- tetragonal Zn₂AsBr (P4̄m2, tetragonal): r2SCAN effective mass of electrons 0.14 m0
- Cd2Mn5Te7 (R3m): r2SCAN (remark: not the ground state) effective mass of electrons 3.01 m0
- SrGe<sub>2</sub>Se<sub>3</sub> (P-3m1): r2SCAN effective mass of electrons 0.21 m0
- Cs<sub>2</sub>CaH<sub>2</sub>F<sub>2</sub> (I4/mmm): PBEsol effective mass of electrons 0.58 m0
- Pt<sub>4</sub>AsP<sub>6</sub>N (P1): LAK effective mass of electrons 0.89 m0
- MgZnSe<sub>2</sub> (R3m): optB88-vdW effective mass of electrons 0.13 m0
- Sr<sub>2</sub>CuInO<sub>3</sub>Te (P4/nmm): HISS+SOC effective mass of electrons 0.27 m0
- Ga2BNP2 (Cm): vdW-DF2 effective mass of electrons 0.37 m0
- Ba<sub>2</sub>Sb<sub>2</sub>S<sub>5</sub> (P2<sub>1</sub>/c): r2SCAN effective mass of electrons 0.59 m0
- Cd<sub>4</sub>MgSTe<sub>4</sub> (R3m): PBEsol effective mass of electrons 0.09 m0
- Ba<sub>3</sub>In<sub>4</sub>O<sub>9</sub> (R3): r2SCAN+D3(BJ)-ATM effective mass of electrons 0.28 m0
- InGaTeS<sub>5</sub> (P1): MVS effective mass of electrons 1.10 m0
- Mg<sub>2</sub>Cd<sub>2</sub>ZnSe<sub>5</sub> (I-4m2): PBEsol effective mass of electrons 0.12 m0
- CsLiCdTe2 (I-4m2): PBEsol+D3(BJ) effective mass of electrons 0.16 m0
- Cd<sub>5</sub>S<sub>4</sub>Se (Cm): r2SCAN effective mass of electrons 0.14 m0
- Cs<sub>2</sub>AgBr (P4/mmm): LDA effective mass of electrons 0.32 m0